Calculated properties

- BaCo2F6 (11-20) surface (space group P-31m), 8.0 Å thick film: DFT (r2SCAN) electron affinity (EA) 3.53 eV
- CoTeI, neutral Te-on-I antisite in a sheet, 36-atom cell: DFT (PBEsol) work function Φ 5.01 eV
- MgSiO3 post-perovskite (space group Cmcm), lead substitutional on silicon, with 16.7% lead: hybrid DFT (HSE06) calculated maximum gap around the Fermi energy 4.316 eV, calculated E_LUMO − E_HOMO 4.316 eV; vs measured: undoped MgSiO3 (enstatite, Pbca): band gap 8.8 eV (300 K, normal-incidence specular reflectance)
- In6AlP7 (space group R3m): DFT (PBEsol) elastic stiffness coefficient c13 39.37 GPa, elastic stiffness coefficient c33 130.2 GPa, elastic stiffness coefficient c44 29.49 GPa, νH 0.291, Vickers hardness predicted by an empirical model 5.082 GPa
- Te4O4Se3S (space group Cm): r2SCAN+D3(BJ) hole conductivity effective mass (directional harmonic mean) 0.688 m₀, formation energy referenced to the P21/m phases of TeOSe and TeOS 1.204 meV per atom
- Cu3Ru3Ir2 (space group P-3m1): LDA (VWN) N(E) within ~0.4 eV of EF 0.841 states/eV per atom
- PtV2Te6, neutral tellurium vacancy (next to 1 Pt and 2 V) in a sheet, 27 atoms/cell: DFT (PBEsol) N(E) within ~0.4 eV of EF 0.619 states/eV per atom, spin polarization P close to the Fermi level -6.21 %, maximum local spin moment 0.743 μ_B
- CrPd14Te (space group P4/mmm), neutral chromium on the palladium site (site 2 of 5), 32 atoms/cell: PBEsol+DMFT largest lasting magnetic moment of any d shell in the paramagnetic regime 4.371 μ_B, maximum short-time (τ = 0) d-shell moment 4.452 μ_B
- CsMgBr3 (10-10) surface (space group P63/mmc), 13.1 Å thick film: LAK electron affinity (EA) 1.10 eV
- Y2VO5 (space group C2/c): SCAN+rVV10 maximum local spin moment 0.908 μ_B
- RuPt (11-20) surface (space group P-6m2), 5.5 Å thick film: WC N(E) within ~0.2 eV of EF 1.688 states/eV per atom
- LaIn, (110) slab, ~14 Å thick, outermost In replaced by Cd: AM05 N(E) within ~0.2 eV of EF 1.037 states/eV per atom
- LaIrAuAl5 (space group Imm2): DFT (PBEsol) N(E) within ~0.4 eV of EF 0.334 states/eV per atom
- SrSnF6 (001) surface (space group Fm-3m), 8.7 Å thick film: DFT (PBEsol) electron affinity (EA) 3.89 eV
- InGaSe2 (space group P-6m2), bromine substitutional on selenium (site 2 of 4), substitution level 1/24: r2SCAN+D3(BJ) a-axis lattice constant 3.908 Å, average bond length at the dopant site (3 nearest neighbors) 2.696 Å, relative variation of the volume per atom 0.908 %
- VNbO4 (space group P-6m2), neutral Nb-on-V antisite, 24-atom cell: PBEsol+DMFT largest lasting magnetic moment of any d shell in the paramagnetic regime 0.701 μ_B, maximum short-time (τ = 0) d-shell moment 1.732 μ_B